Simulation summary

| crystal | system | functional | DOS within ~0.2 eV of E<sub>F</sub> [states/eV per atom] |
|---|---|---|---|
| Nb5S8 | sheet, +3.2% biaxial strain in its plane | RPBE | 0.460 |